Computed values

According to DFT (PBEsol), Rb3TcO4 (I-42m) (+2% uniaxial strain along [100]) has an energy difference ΔE with respect to the unstrained lattice of 1.213 meV/atom and a uniaxial stress (tension positive) of 0.967 GPa.

At the r2SCAN meta-GGA level, Co6Ir3MoNb2 (Pmmm) (-1.2% biaxial strain in the (001) plane) (remark: doubtful) shows an energy difference ΔE with respect to the unstrained lattice of 4.179 meV/atom and an average in-plane stress (σxx + σyy)/2 (tensile > 0) of -4.555 GPa.

At the SevenNet-l3i5 (machine-learned potential) level, Pb4CdS3Se2 (R3m) (+0.75% biaxial strain in the (11-20) plane) shows an energy difference ΔE with respect to the unstrained lattice of 0.517 meV/atom and an average in-plane stress (σxx + σyy)/2 (tensile > 0) of 0.390 GPa.

According to CHGNet 0.3.0 (machine-learned potential), Zn5SeTe4 (Cm) (+1% uniaxial strain along [001]) has an energy difference ΔE with respect to the unstrained lattice of 0.266 meV/atom and a uniaxial stress (tension positive) of 0.308 GPa.

At the DFT (PBEsol) level, Mn3AlB4 (Pmmm) (+2% biaxial strain in the (001) plane) shows an energy difference ΔE with respect to the unstrained lattice of 10.63 meV/atom and an average in-plane stress (σxx + σyy)/2 (tensile > 0) of 9.994 GPa.

At the PET-MAD-S 1.6+D3(BJ) (machine-learned potential) level, YHCl2 (P63/mmc) (-0.5% uniaxial strain along [1-100]) shows an energy difference ΔE with respect to the unstrained lattice of 0.177 meV/atom and a uniaxial stress (tension positive) of -0.591 GPa.

At the PET-OMAD-S (machine-learned potential) level, D024 Pt3Ti (P63/mmc) (-1% biaxial strain in the (0001) plane) shows an energy difference ΔE with respect to the unstrained lattice of 4.357 meV/atom and an average in-plane stress (σxx + σyy)/2 (tensile > 0) of -4.780 GPa.

According to r2SCAN+D3(BJ), GaAs5Se6Te3 (P3m1) (+3% biaxial strain in the (0001) plane) has an energy difference ΔE with respect to the unstrained lattice of 14.09 meV/atom and an average in-plane stress (σxx + σyy)/2 (tensile > 0) of 2.997 GPa.